Simulation summary

Calculations on Ba3HfZr2As6 in C2/m with HISS yield a volume of 26.7 Å³/atom. With GGA-PBEsol, we obtain for Cu7Cr3 in C2/m, monoclinic (remark: not the ground state) a volume of 11.8 Å³/atom. With r²SCAN, we obtain for Ga4Y in P2_1/m, monoclinic a volume of 19.6 Å³/atom. With PET-OMat-S (machine-learned potential), we obtain for Ca2Co3NiSi4 in C222 a volume of 15.1 Å³/atom. With MACE-MPA-0 (machine-learned potential), we obtain for ordered PtCoGe0.5Si1.5 in Pm, monoclinic a volume of 13.8 Å³/atom. Calculations on NiCoP in P4/nmm, tetragonal with OFR2 yield a volume of 10.6 Å³/atom. Calculations on ZnBe2BaB2O6F2 in P-3, trigonal (at 2 GPa) with SevenNet-l3i5 (machine-learned potential) yield a volume of 10.3 Å³/atom. With HSE, we obtain for Sr2GeS4 in P2_1/m, monoclinic a volume of 25.5 Å³/atom.